{"formula": "otherwise H-covered Ge(001)-2×1, with its top layer of Si", "case": "band of the bend of H bonded to two Si (mixed with the bend of SiH bonded to two Ge; the higher in wavenumber of 2 such; one mode per cell) at the reacting site after the step Cl* + H* → HCl(g) (with both atoms from the first of two neighbouring top atoms that aren't dimerised (SiH-Cl and SiH-H); each site atom also has an outer H), 2.6 nm² surface cell", "xc": "r²SCAN+rVV10", "remark": "not checked against measurements; this method's intensities are noisy on Si and Ge, and weak ones by twofold or more; the product may have lower forms", "infrared band strength per cell for out-of-plane polarisation [km/mol]": 1.6}
{"formula": "β-Si3N4(0001) with 6.0 NH2 and 6.0 NH per nm²", "case": "band of the symmetric N-H stretch of weakly hydrogen-bonded NH2 bonded to Si (7 modes per cell) at the reacting site before the step N-H* + MoF6 → N-MoF5* + HF, 1.5 nm² cell", "xc": "PBEsol", "remark": "not checked against measurements", "infrared band strength per cell for out-of-plane polarisation [km/mol]": 15}